First-principles data

Formula	Space group	System	Functional	Remark	Result
PbThRb2SeS3	Pm	-	GGA-PBEsol	-	ε(0) 17.1
WNbSSe3	P3m1	+1.6% biaxial strain in the (0001) plane, other dimensions held	HSEsol	-	calculated band gap 0.00 eV
Co2CuAgO4	P-6m2	-	SCAN+rVV10	-	average electron effective mass 0.74 m₀
MoZnF6	R-3	-	HSE06	-	volume per atom 14.4 A^3/atom
Al5Cu	P-1	on the lattice of AgAl5	HSE06	-	calculated band gap 0.00 eV
moganite (SiO2)	-	+0.5% biaxial strain in the (010) plane	MACE-MPA-0 (machine-learned potential)	-	ΔE vs. the undeformed cell 0.203 meV/atom; mean in-plane normal stress in the tension-positive convention 0.494 GPa
InRhIrTi	I-4m2	+1% biaxial strain in the (001) plane, other dimensions held	r²SCAN	without LO-TO splitting	highest-frequency Γ mode without LO–TO splitting 230 1/cm
LaLu3O4F4	Imm2	-	r2SCAN+D3(BJ)-ATM	-	calculated band gap 3.02 eV